Simulation summary

Q: What does PBE0-D3(BJ)//ωB97X-D3(BJ) give for the gas-phase oxidative addition Rh(C2H4)(acac) + HF ⟶ RhH(C2H4)F(acac) (acac: acetylacetonate) (remark: the same calculation in ωB97M-V missed its lab check on transition metals' reaction enthalpies; a species has a lower, rearranged form)?
A: The reaction enthalpy at 298 K is -47.2 kJ/mol.